Within r2SCAN+U, Cu3Mo2O8(OH)2 [P-1] (remark: without scattering by spins) is found to have a r2SCAN+U phonon thermal conductivity in the a direction at 300 K from Boltzmann transport theory of 2.22 W/m·K, a lattice thermal conductivity along the b axis at 300 K (BTE, r2SCAN+U) of 2.10 W/m·K, a lattice thermal conductivity along the c axis at 300 K (BTE, r2SCAN+U) of 2.59 W/m·K, a phonon thermal conductivity κ_ph in the direction where it is highest, from the Boltzmann equation with r2SCAN+U at 300 K of 2.76 W/m·K and an average κ_L at 300 K without isotope scattering (r2SCAN+U, phonon BTE) of 2.27 W/m·K.

Within r2SCAN+U, AgV2O6 [P-1] (remark: without scattering by spins) is found to have a r2SCAN+U phonon thermal conductivity in the a direction at 300 K from Boltzmann transport theory of 7.30 W/m·K, a lattice thermal conductivity along the b axis at 300 K (BTE, r2SCAN+U) of 5.65 W/m·K, a lattice thermal conductivity along the c axis at 300 K (BTE, r2SCAN+U) of 5.18 W/m·K, a phonon thermal conductivity κ_ph in the direction where it is highest, from the Boltzmann equation with r2SCAN+U at 300 K of 7.44 W/m·K and an average κ_L at 300 K without isotope scattering (r2SCAN+U, phonon BTE) of 5.67 W/m·K.

LiFe2F6 [P42nm] was studied in r2SCAN+U (remark: without scattering by spins), where its r2SCAN+U phonon thermal conductivity in the a direction at 300 K from Boltzmann transport theory equals 3.58 W/m·K, its lattice thermal conductivity along the b axis at 300 K (BTE, r2SCAN+U) equals 3.58 W/m·K, its lattice thermal conductivity along the c axis at 300 K (BTE, r2SCAN+U) equals 2.75 W/m·K, its phonon thermal conductivity κ_ph in the direction where it is highest, from the Boltzmann equation with r2SCAN+U at 300 K equals 3.58 W/m·K and its average κ_L at 300 K without isotope scattering (r2SCAN+U, phonon BTE) equals 3.31 W/m·K.

RaCaCu2O4 [P4/mmm] was studied in r2SCAN+U (remark: without scattering by spins), where its r2SCAN+U phonon thermal conductivity in the a direction at 300 K from Boltzmann transport theory equals 6.17 W/m·K, its lattice thermal conductivity along the b axis at 300 K (BTE, r2SCAN+U) equals 6.17 W/m·K, its lattice thermal conductivity along the c axis at 300 K (BTE, r2SCAN+U) equals 2.40 W/m·K, its phonon thermal conductivity κ_ph in the direction where it is highest, from the Boltzmann equation with r2SCAN+U at 300 K equals 6.17 W/m·K and its average κ_L at 300 K without isotope scattering (r2SCAN+U, phonon BTE) equals 4.96 W/m·K.

Within r2SCAN+U, Mg6MnO8 [Fm-3m] (remark: without scattering by spins) is found to have a r2SCAN+U phonon thermal conductivity in the a direction at 300 K from Boltzmann transport theory of 16.91 W/m·K, a lattice thermal conductivity along the b axis at 300 K (BTE, r2SCAN+U) of 16.91 W/m·K, a lattice thermal conductivity along the c axis at 300 K (BTE, r2SCAN+U) of 16.91 W/m·K, a phonon thermal conductivity κ_ph in the direction where it is highest, from the Boltzmann equation with r2SCAN+U at 300 K of 16.91 W/m·K and an average κ_L at 300 K without isotope scattering (r2SCAN+U, phonon BTE) of 17.41 W/m·K.

Within r2SCAN+U, normal spinel manganese gallium oxide (remark: without scattering by spins) is found to have a r2SCAN+U phonon thermal conductivity in the a direction at 300 K from Boltzmann transport theory of 16.05 W/m·K, a lattice thermal conductivity along the b axis at 300 K (BTE, r2SCAN+U) of 16.05 W/m·K, a lattice thermal conductivity along the c axis at 300 K (BTE, r2SCAN+U) of 16.05 W/m·K, a phonon thermal conductivity κ_ph in the direction where it is highest, from the Boltzmann equation with r2SCAN+U at 300 K of 16.05 W/m·K and an average κ_L at 300 K without isotope scattering (r2SCAN+U, phonon BTE) of 16.18 W/m·K.

Cu6TiO8 [I422] was studied in r2SCAN+U (remark: without scattering by spins), where its r2SCAN+U phonon thermal conductivity in the a direction at 300 K from Boltzmann transport theory equals 6.71 W/m·K, its lattice thermal conductivity along the b axis at 300 K (BTE, r2SCAN+U) equals 6.71 W/m·K, its lattice thermal conductivity along the c axis at 300 K (BTE, r2SCAN+U) equals 6.74 W/m·K, its phonon thermal conductivity κ_ph in the direction where it is highest, from the Boltzmann equation with r2SCAN+U at 300 K equals 6.74 W/m·K and its average κ_L at 300 K without isotope scattering (r2SCAN+U, phonon BTE) equals 6.83 W/m·K.

Within r2SCAN+U, MgMn4O8 [P-1] (remark: without scattering by spins) is found to have a r2SCAN+U phonon thermal conductivity in the a direction at 300 K from Boltzmann transport theory of 6.37 W/m·K, a lattice thermal conductivity along the b axis at 300 K (BTE, r2SCAN+U) of 15.91 W/m·K, a lattice thermal conductivity along the c axis at 300 K (BTE, r2SCAN+U) of 14.99 W/m·K, a phonon thermal conductivity κ_ph in the direction where it is highest, from the Boltzmann equation with r2SCAN+U at 300 K of 16.51 W/m·K and an average κ_L at 300 K without isotope scattering (r2SCAN+U, phonon BTE) of 11.56 W/m·K.

Within r2SCAN+U, HfVO4 [C2/m] (remark: without scattering by spins) is found to have a r2SCAN+U phonon thermal conductivity in the a direction at 300 K from Boltzmann transport theory of 6.93 W/m·K, a lattice thermal conductivity along the b axis at 300 K (BTE, r2SCAN+U) of 9.78 W/m·K, a lattice thermal conductivity along the c axis at 300 K (BTE, r2SCAN+U) of 6.07 W/m·K, a phonon thermal conductivity κ_ph in the direction where it is highest, from the Boltzmann equation with r2SCAN+U at 300 K of 9.78 W/m·K and an average κ_L at 300 K without isotope scattering (r2SCAN+U, phonon BTE) of 7.49 W/m·K.

Within r2SCAN+U, La4MgMo2O12 [P-1] (remark: without scattering by spins) is found to have a r2SCAN+U phonon thermal conductivity in the a direction at 300 K from Boltzmann transport theory of 2.54 W/m·K, a lattice thermal conductivity along the b axis at 300 K (BTE, r2SCAN+U) of 1.94 W/m·K, a lattice thermal conductivity along the c axis at 300 K (BTE, r2SCAN+U) of 2.61 W/m·K, a phonon thermal conductivity κ_ph in the direction where it is highest, from the Boltzmann equation with r2SCAN+U at 300 K of 2.65 W/m·K and an average κ_L at 300 K without isotope scattering (r2SCAN+U, phonon BTE) of 2.37 W/m·K.

ZnNi3B4O10 [P1] was studied in r2SCAN+U (remark: without scattering by spins), where its r2SCAN+U phonon thermal conductivity in the a direction at 300 K from Boltzmann transport theory equals 6.80 W/m·K, its lattice thermal conductivity along the b axis at 300 K (BTE, r2SCAN+U) equals 4.04 W/m·K, its lattice thermal conductivity along the c axis at 300 K (BTE, r2SCAN+U) equals 4.20 W/m·K, its phonon thermal conductivity κ_ph in the direction where it is highest, from the Boltzmann equation with r2SCAN+U at 300 K equals 7.04 W/m·K and its average κ_L at 300 K without isotope scattering (r2SCAN+U, phonon BTE) equals 5.17 W/m·K.

LiV4O10 [P1] was studied in r2SCAN+U (remark: without scattering by spins), where its r2SCAN+U phonon thermal conductivity in the a direction at 300 K from Boltzmann transport theory equals 1.72 W/m·K, its lattice thermal conductivity along the b axis at 300 K (BTE, r2SCAN+U) equals 2.27 W/m·K, its lattice thermal conductivity along the c axis at 300 K (BTE, r2SCAN+U) equals 1.25 W/m·K, its phonon thermal conductivity κ_ph in the direction where it is highest, from the Boltzmann equation with r2SCAN+U at 300 K equals 2.28 W/m·K and its average κ_L at 300 K without isotope scattering (r2SCAN+U, phonon BTE) equals 1.58 W/m·K.